Calculated properties

## RhPt3 [Pm-3m]
r²SCAN+SOC results
remark: doubtful: it includes the strain energy of another functional's geometry
heat of formation: -0.02 eV atom⁻¹

## wurtzite-stannite CdCu₂GeS₄ [Pmn2₁, no. 31], Hg atom occupying a Cd lattice site (Hg_{Cd}), 1 in 4
HSE results
remark: doubtful: it includes the strain energy of another functional's geometry
energy of substitution: 1.07 eV

## NaSnGaF6 [P312], neutral Cu interstitial, 27-atom cell, from the pure elements
SevenNet-0 (machine-learned potential) results
E_form: 2.52 eV

## NbZr₅HfN₇ [R3m, no. 160], neutral Hf-on-Zr antisite defect (Hf_{Zr}) (site 1 of 5), 42-atom cell
GGA-PBEsol results
electronic DOS in a window of about ±0.4 eV centered on the Fermi energy: 0.329 states/eV per atom

## GaFeMnV [F4̄3m, no. 216], (110) facet, 6.0 Å film
GGA-PBEsol results
remark: doubtful
magnetic moment: 0.61 μB/atom

## Cr₃Hf₄C₂N₅ [R3m, no. 160]
GGA-PBEsol results
electronic DOS in a window of about ±0.4 eV centered on the Fermi energy: 0.408 states/eV per atom
spin polarisation of the electronic states near the Fermi level: 24.91 %
largest atomic spin magnetic moment: 1.892 μB

## IrRh2NiAl4 [R-3m], neutral Ir vacancy, 32-atom cell
HSE results
electronic DOS in a window of about ±0.4 eV centered on the Fermi energy: 0.312 states/eV per atom

## Ni₂BaAs₂O₈ [R3̄, no. 148], Ir atom occupying an As lattice site (Ir_{As}), 1 in 8
GW (G0W0 from r²SCAN) results
calculated width of the largest electronic gap close to E_F: 2.764 eV
calculated gap between the highest occupied and lowest unoccupied levels: 2.764 eV

## ZnSb₂ [P4₃2₁2, no. 96], (001) facet, 10.5 Å film
HSE12s results
ionization potential (IP): 4.77 eV

## Pd5Au4Bi [P4/mmm]
r²SCAN results
V/N: 17.1 Å³/atom

## In₇P₂Sb₅ [P1, no. 1], Te atom occupying a Sb lattice site (Te_{Sb}) (site 5 of 5), 1 in 10
r²SCAN+D3(BJ)+SOC results
remark: doubtful: it includes the strain energy of another functional's geometry
energy of substitution: 0.13 eV

## Pd₄CaSr₂Sb₃ [P4̄m2, no. 115], neutral missing Pd atom (v_{Pd}) (site 3 of 3), 30-atom cell
HSE results
electronic DOS in a window of about ±0.4 eV centered on the Fermi energy: 0.359 states/eV per atom